BEEF-vdW predicts that ScMgAl<sub>2</sub> (P4/mmm) has a formation energy from the elements of -0.34 eV per atom.